Calculated properties

* gas-phase reaction Fe(OAc)3 → Fe(OAc)2 + OAc: ωB97M(2)//PBE0-D3(BJ) (remark: not checked against measurements) BDE at 298 K 279.3 kJ mol⁻¹
* gas-phase reaction MgCp(vinyl) → MgCp + vinyl: r2SCAN-D4//PBE0-D3(BJ) (remark: not checked against measurements) BDE at 298 K 274.2 kJ mol⁻¹
* the gas-phase reaction TiCl4(OH2) → TiCl4 + H2O: ωB97M-V//PBE0-D3(BJ) (remark: not checked against measurements) BDE at 298 K 31.6 kJ mol⁻¹, ΔrG (298 K, 1 bar) -5 kJ mol⁻¹, ΔrG (500 K, 1 bar) -30 kJ mol⁻¹, ΔrG (700 K, 1 bar) -53 kJ mol⁻¹
* gas-phase reaction MoI3 → MoI2 + I: CCSD(T)//PBE0-D3(BJ) BDE at 298 K 252.3 kJ mol⁻¹
* gas-phase reaction SnH3(OiPr) → SnH3 + OiPr: PBE0-D3(BJ) (remark: not checked against measurements) BDE at 298 K 309.1 kJ mol⁻¹, ΔS of reaction at T = 298 K and p = 1 bar 160 J/(mol K)
* the gas-phase reaction ZnMe(OH) → ZnMe + OH: PBE0-D3(BJ) (remark: not checked against measurements) BDE at 298 K 411.1 kJ mol⁻¹, ΔS of reaction at T = 298 K and p = 1 bar 130 J/(mol K)
* the gas-phase reaction Cu(dmp)2 → Cu(dmp) + dmp, dmp: 3-dimethylaminopropyl: ωB97M(2)//PBE0-D3(BJ) (remark: not checked against measurements) BDE at 298 K 199.5 kJ mol⁻¹
* gas-phase reaction WEt5 → WEt4 + Et: ωB97M-V//PBE0-D3(BJ) BDE at 298 K 155.8 kJ mol⁻¹, ΔrG (298 K, 1 bar) 94 kJ mol⁻¹, ΔrG (500 K, 1 bar) 53 kJ mol⁻¹, ΔrG (700 K, 1 bar) 14 kJ mol⁻¹
* the gas-phase reaction Fe(thd)3 → Fe(thd)2 + thd, thd: 2,2,6,6-tetramethyl-3,5-heptanedionato: PBE0-D3(BJ) (remark: not checked against measurements; a ground state's spin is unsure) BDE at 298 K 236.0 kJ mol⁻¹, ΔS of reaction at T = 298 K and p = 1 bar 232 J/(mol K)
* gas-phase reaction Pt(EtCp)Me3 → Pt(EtCp)Me2 + Me: PBE0-D3(BJ) (remark: not checked against measurements) BDE at 298 K 211.6 kJ mol⁻¹, ΔS of reaction at T = 298 K and p = 1 bar 178 J/(mol K)
* gas-phase reaction Rh(allyl)(CO)2 → Rh(allyl)(CO) + CO: ωB97M-V//PBE0-D3(BJ) (remark: not checked against measurements) BDE at 298 K 176.1 kJ mol⁻¹, ΔrG (298 K, 1 bar) 129 kJ mol⁻¹, ΔrG (500 K, 1 bar) 97 kJ mol⁻¹, ΔrG (700 K, 1 bar) 65 kJ mol⁻¹
* gas-phase reaction Cu(nacnac)(C2H4) → Cu(nacnac) + C2H4, nacnac: N,N'-dimethyl-2,4-pentanediiminato: PBE0-D3(BJ) (remark: this method missed its lab check) BDE at 298 K 139.2 kJ mol⁻¹, ΔS of reaction at T = 298 K and p = 1 bar 167 J/(mol K)
* the gas-phase reaction FeCp(SiH3)(CO)2 → FeCp(SiH3)(CO) + CO: PBE0-D3(BJ) (remark: this method missed its lab check; a ground state's spin is unsure) BDE at 298 K 183.6 kJ mol⁻¹, ΔS of reaction at T = 298 K and p = 1 bar 190 J/(mol K)
* gas-phase reaction SiMe3F → SiMe3 + F: ωB97M(2)//PBE0-D3(BJ) BDE at 298 K 666.1 kJ mol⁻¹
* gas-phase reaction Ba(thd)2 → Ba(thd) + thd, thd: 2,2,6,6-tetramethyl-3,5-heptanedionato: ωB97M-V//PBE0-D3(BJ) (remark: not checked against measurements) BDE at 298 K 487.6 kJ mol⁻¹, ΔrG (298 K, 1 bar) 425 kJ mol⁻¹, ΔrG (500 K, 1 bar) 378 kJ mol⁻¹, ΔrG (700 K, 1 bar) 331 kJ mol⁻¹
* gas-phase reaction MoOF4 → MoF4 + O: r2SCAN-D4//PBE0-D3(BJ) (remark: not checked against measurements) BDE at 298 K 617.7 kJ mol⁻¹